When the Y-Co-In compound Y6Co2In [Immm, orthorhombic] is calculated with r²SCAN, the formation energy is -0.23 eV atom⁻¹.
When the Sc-Ni-Sn compound ScNiSn [P-62c, hexagonal] is calculated with r²SCAN, the formation energy is -0.65 eV atom⁻¹.
We ran r²SCAN on Cu3Pb [P63/mmc] and found that its formation energy is 0.18 eV atom⁻¹.
We ran HSE on Ca3Ti2O7 [Cmc21] and found that its formation energy is -3.23 eV atom⁻¹. In experiments on it, the formation enthalpy is -3950.5 kJ/mol, or -3.412 eV/atom (298 K).
When Cu16Zn8Sn7NbS32 [Cm] is calculated with r2SCANh, the formation energy is -0.62 eV atom⁻¹.
We ran r2SCAN+rVV10 on CdSe2O5 [C2/c, monoclinic] and found that its formation energy is -1.02 eV atom⁻¹. In the lab, CdSe2O5 (phase not stated) shows a formation enthalpy of -828 kJ/mol, or -1.07 eV/atom (298.15 K).
We ran r²SCAN on Zr4SiC2 [Cmcm, orthorhombic] and found that its formation energy is -0.89 eV atom⁻¹.
We ran r2SCAN+rVV10 on Ag16Hg7TiSn8Se32 [Cm] and found that its formation energy is -0.29 eV atom⁻¹.
When ZnAl2O4 spinel is calculated with r2SCAN+rVV10, the formation energy is -2.95 eV atom⁻¹. Experimentally, it has a formation enthalpy of -2071.1 kJ/mol (cubic, 298 K).
When the Ba-Ag-Sn compound BaAg2Sn2 [I4/mmm, tetragonal] is calculated with r²SCAN, the formation energy is -0.43 eV atom⁻¹.
We ran r2SCAN+rVV10 on La16Pd15AuSb32 (lanthanum palladium gold antimonide) [I-42m, tetragonal] and found that its formation energy is -0.98 eV atom⁻¹.
When Ag32Sn7ReSe32 (silver tin rhenium selenide) [Cm, monoclinic] is calculated with r2SCAN+rVV10, the formation energy is -0.17 eV atom⁻¹.
When 1T-PtS2 is calculated with r2SCAN+rVV10, the formation energy is -0.44 eV atom⁻¹. Experiment gives PtS2 (P-3m1) a formation enthalpy of -26.64 kcal/mol (298 K).
When ZrOsSi (zirconium osmium silicide) [Pnma, orthorhombic] is calculated with r²SCAN, the formation energy is -0.91 eV atom⁻¹.
We ran DFT-LDA on CdTi4N3 (cadmium titanium nitride) [P6_3/mmc, hexagonal] and found that its formation energy is -1.70 eV atom⁻¹.
When Ta3Ga2N (tantalum gallium nitride) [P4_132, cubic] is calculated with r2SCAN+rVV10, the formation energy is -0.66 eV atom⁻¹.
When Sr2VO(PO4)2 [Cc, monoclinic] is calculated with r²SCAN, the formation energy is -2.96 eV atom⁻¹.
We ran r²SCAN on SrRu2Ge2 (strontium ruthenium germanide) [I4/mmm, tetragonal] and found that its formation energy is -0.55 eV atom⁻¹.
We ran r2SCAN+rVV10 on SrBi2O4 [C2/m] and found that its formation energy is -1.90 eV atom⁻¹.
When CrGe2O6 [P4_2/mnm, tetragonal] is calculated with r2SCAN+U, the formation energy is -1.94 eV atom⁻¹.
We ran r2SCAN+rVV10 on I-Cu2WSe4 and found that its formation energy is -0.36 eV atom⁻¹.
We ran r²SCAN on the Sc-Ni compound Sc3Ni2 [P-1, triclinic] and found that its formation energy is -0.35 eV atom⁻¹.
When Na2O2 [P-62m] is calculated with r2SCAN+rVV10, the formation energy is -1.24 eV atom⁻¹. Measurements on it find a formation enthalpy of -510.9 kJ/mol, or -1.324 eV/atom (298 K).
When PbGa2O4 [Ama2] is calculated with r²SCAN, the formation energy is -1.85 eV atom⁻¹.
We ran r²SCAN on D03 Fe3Si and found that its formation energy is -0.20 eV atom⁻¹. In experiments on it, the formation enthalpy is -93.8 kJ/mol (298 K).
When CsRu2As2 [I4/mmm] is calculated with r²SCAN, the formation energy is -0.50 eV atom⁻¹.
We ran r²SCAN on Hf2ZnN (hafnium zinc nitride) [P6_3/mmc, hexagonal] and found that its formation energy is -1.04 eV atom⁻¹.
When the Zr-Pd compound Zr3Pd4 [R-3, rhombohedral] is calculated with r²SCAN, the formation energy is -0.72 eV atom⁻¹.
We ran r²SCAN on Al32C (aluminum carbide) [Pm-3m, cubic] (no spin) and found that its formation energy is 0.04 eV atom⁻¹.
We ran HSE on ZnBeTe2 [P-4m2] and found that its formation energy is -0.53 eV atom⁻¹.
When In31TiTe16S32 [P1] is calculated with r2SCAN+rVV10, the formation energy is -0.63 eV atom⁻¹.
When MnV2O5 [Cmcm] is calculated with HSE, the formation energy is -2.46 eV atom⁻¹.